{"formula": "bare InAs(110) surface", "case": "reaction Ga(C2H5)3(g) → Ga(C2H5)2* + C2H5* (dissociative adsorption; Ga(C2H5)2 goes to the As atom and C2H5 to the In atom) at two bonded surface atoms (bare In and bare As), surface cell area 1.57 nm²", "xc": "r2SCAN+rVV10", "length of the new Ga-As bond in the product [Å]": 2.41, "length of the new C-In bond in the product [Å]": 2.19}